{"compound": "the gas-phase dissociative electron attachment e⁻ + CF2Br2 → CF2Br⁻ + Br", "method": "ωB97M-V//ωB97X-D3(BJ)", "remark": "not checked against measurements", "thermodynamic threshold energy at 0 K [eV]": 0.38}
{"compound": "amorphous SiO2 with 4.1 OH per nm²", "system": "reaction Ru(acac)2(CO)2 → Ru(acac)2(CO)* + CO (Ru(acac)2(CO)2 = bis(acetylacetonato)dicarbonylruthenium) at a full inhibitor layer of bis(dimethylamino)dimethylsilane (bound by SiMe2(NMe2)2 + H* → SiC4H12N* + C2H7N; 2.1 per nm²), 1.45 nm² cell, gas at 10 Pa", "method": "transition-state theory on rev-vdW-DF2//r2SCAN+rVV10", "remark": "not checked against measurements; one patch of a glass that a learned potential made; the slab has a lower form; with estimated vibrations", "log10 of the site-normalised net rate (s⁻¹) at 150 °C, parallel reactions not considered": -25.2, "log10 of the site-normalised net rate (s⁻¹) at 250 °C, parallel reactions not considered": -21.1, "log10 of the site-normalised net rate (s⁻¹) at 350 °C, parallel reactions not considered": -18.3}
{"compound": "wurtzite zinc monoxide", "space_group": "P63mc, hexagonal", "system": "vacancy–H complex (V_Zn–H_i), charge -1, atom: O with 1 H at 0.98 Å and 3 Zn at 2.03 to 2.04 Å, 1.0 Å from the defect", "method": "PBEsol ΔSCF on r2SCAN geometries", "remark": "such values missed their lab check", "O 1s core-level shift (CLS) referenced to the ideal bulk crystal [eV]": 1.25}
{"compound": "amorphous multicomponent oxide with In, Ga and Zn cations in a mole ratio of 1:3:2", "system": "O atom (bonded to 3 Ga; 2.73 Å from the defect) at an O vacancy holding one H (charge -1; as H on metal; the missing O was bonded to 1 In, 1 Ga and 1 Zn; nearest metals Zn at 1.8 Å, In at 2.3 Å, Ga at 2.8 Å, Zn at 3.2 Å and Ga at 3.5 Å)", "method": "r²SCAN", "remark": "not checked against measurements; a learned potential made the glass; metals trap two of the electrons, and in HSE06 such forms are almost never as stable as charge +1; includes a lasting rearrangement of the glass; without the cell's charged background, about 0.2 eV higher per unit of positive charge; with the core hole its sign may differ", "O 1s binding energy shift in the initial-state approximation, relative to the O mean in the pristine film [eV]": 0.91, "initial-state ΔBE(O 1s) vs. the same atom without the defect [eV]": 0.21}
{"compound": "dissociative electron attachment to gas-phase ScH yielding H⁻ and Sc", "method": "PBE0-D3(BJ)//ωB97X-D3(BJ)", "remark": "not checked against measurements; a ground state's spin is unsure", "thermodynamic threshold energy at 0 K [eV]": 1.72}
{"compound": "p(2×2)-O/Ir(111) (0.25 ML, fcc hollow)", "system": "C atom (bonded to 3 H and C) of intact adsorbed EtOH, 0.98 nm⁻² coverage", "method": "PBEsol ΔSCF on r2SCAN+rVV10 geometries", "E_B(C 1s) (E_F = 0, calibrated to one experimental line) [eV]": 284.37}
{"compound": "titanium disilicide (TiSi2)", "space_group": "Fddd, orthorhombic", "system": "V_Si–H complex, H coordination: 1 Si + 2 Ti", "method": "PBEsol on rescaled r2SCAN geometries", "remark": "not checked against measurements", "E_b of interstitial H to the vacancy (no ZPE, E_b > 0 for attraction) [eV]": 0.73, "energy released when the vacancy captures an interstitial H atom (positive if exothermic, with r²SCAN zero-point correction) [eV]": 0.77}
{"compound": "gaseous WCp(CO)⁺", "system": "triplet, cation of: carbonyl(cyclopentadienyl)tungsten", "method": "ωB97M-V//ωB97X-D3(BJ)", "remark": "the singlet is spin-contaminated, so the true gap is probably about twice this", "S–T gap E_singlet − E_triplet (without ZPVE) [eV]": 0.27}
{"compound": "cubic zinc monosulfide", "system": "vacancy–H complex (V_S–H_i), lowest-energy structure taken separately for each charge", "method": "r²SCAN", "remark": "not checked against measurements", "lowest eigenvalue of the elastic dipole tensor in charge state +1, with the Fermi level at the VBM (positive for lattice expansion) [eV]": -3.0, "elastic dipole tensor, middle principal component, q = +1, E_F at VBM, positive if the defect expands the lattice [eV]": 2.6, "elastic dipole tensor, max. principal value (q = +1, E_F at VBM, > 0 for expansion) [eV]": 3.4}
{"compound": "amorphous Ga-Zn oxide (Ga:Zn = 1:1)", "system": "O atom (bonded to 1 Ga and 2 Zn; 2.99 Å from the defect) (the lower in coupling of 2 such) at an O vacancy holding one H (charge -1; as H on metal; the missing O was bonded to 2 Ga and 2 Zn; nearest metals Zn at 1.9 Å, Ga at 2.1 Å, Ga at 2.1 Å, Zn at 2.2 Å and Zn at 3.2 Å)", "method": "LAK on r2SCAN geometries", "remark": "such values missed their lab check; a learned potential made the glass; metals trap two of the electrons, and in HSE06 such forms are almost never as stable as charge +1; the sign means little, as η is near 1", "¹⁷O quadrupole coupling constant (C_Q) [MHz]": -4.59}
{"compound": "reaction Rh(C2H4)2(Cp)* + H* → Rh(C2H4)2* + CpH* on Si-terminated MnP-type RhSi(011) (axes b < a < c)", "method": "harmonic transition-state theory on RPBE//rev-vdW-DF2", "remark": "DFT didn't follow the whole path", "log10 k_fwd (s⁻¹ per site, unit coverages) at 200 °C": 1.7, "log10 k_fwd (s⁻¹ per site, unit coverages) at 300 °C": 3.8, "log10 k_fwd (s⁻¹ per site, unit coverages) at 400 °C": 5.4, "log10 of the reverse reaction rate per site in s⁻¹ at unit coverages and 300 °C": -8.2}
{"compound": "indium gallium oxide (amorphous, 1 In per 5 Ga)", "system": "Ga atom (with a share of the trapped electrons; neighbours O at 1.88, 1.92 and 2.02 Å; nearest metal Ga at 2.48 Å; 2.39 Å from the defect) at interstitial H (charge -1; as a hydroxyl; nearest metals Ga at 2.4 Å, Ga at 2.4 Å, In at 2.5 Å, In at 2.6 Å and Ga at 3.0 Å)", "method": "LAK ΔSCF on r2SCAN geometries", "remark": "not checked against measurements; a learned potential made the glass; metals trap two of the electrons, and in HSE06 such forms are almost never as stable as charge +1; without the cell's charged background, about 0.2 eV higher per unit of positive charge", "ΔE_B(Ga 2p) with respect to the pristine-film Ga average [eV]": -0.55}
{"compound": "La-doped wurtzite Al0.67Sc0.33N with La on 8.33% of cation sites", "system": "(0001) film, biaxial strain ε = -1%, one quasi-random cation arrangement in an Al28Sc16La4N48 cell", "method": "GGA-PBEsol", "remark": "not checked against measurements", "ε_⊥^S (static, E ⊥ c)": 11.89, "clamped static relative permittivity along the c axis": 15.63}
{"compound": "gas-phase reaction PF3 + H2O → PF2(OH) + HF", "method": "transition-state theory on CCSD(T)//PBE0-D3(BJ)", "remark": "not checked against measurements; the barrier from the reactants' complex may be much higher", "log10 of the rate per molecule in s⁻¹ at a co-reactant partial pressure of 100 Pa and 200 °C": -13.9, "log10 of the rate per molecule in s⁻¹ at a co-reactant partial pressure of 100 Pa and 300 °C": -10.9, "log10 of the rate per molecule in s⁻¹ at a co-reactant partial pressure of 100 Pa and 400 °C": -8.9}
{"compound": "otherwise clean silicon(001)-2×1, strained by −3.0% in-plane", "system": "reaction SiH2Cl* → SiHCl* + H* (decomposition of an adsorbed fragment; the group's H moves to a surface Si atom that is two bonds from its site, and its Si atom bonds to a surface Si atom that is two bonds from its site) at the two atoms of one dimer (Si-SiH2Cl and Si-Cl), 2.22 nm² slab cell", "method": "rev-vdW-DF2//r2SCAN+rVV10", "remark": "not checked against measurements", "E_rxn to the product, at the best site located [eV]": -0.75}
{"compound": "TiO2/GeO2 superlattice (anatase structure, (100) orientation)", "system": "1 and 1 cation planes in turn, stress-free, space group P21/m, the ideal anatase cell's axes", "method": "GGA-PBEsol", "remark": "the same calculation in r2SCAN+rVV10 missed its lab check", "soft-mode wavenumber along a [cm-1]": 282, "soft-mode wavenumber along b [cm-1]": 293, "soft-mode frequency along the c axis [cm-1]": 450, "Δε_soft/ε_ion along a": 0.39, "soft-mode share of the b-axis lattice permittivity": 0.56, "relative contribution of the soft mode to the lattice dielectric constant along c": 0.98}